Computed values

Na4RuIrO6 [C2], at 2 GPa by PBE0@PBE -> maximum spin magnetic moment on a single atom 1.512 μ_B
K2Ni2Sn2O7 [P-31m] by PBE+U -> maximum spin magnetic moment on a single atom 1.790 μ_B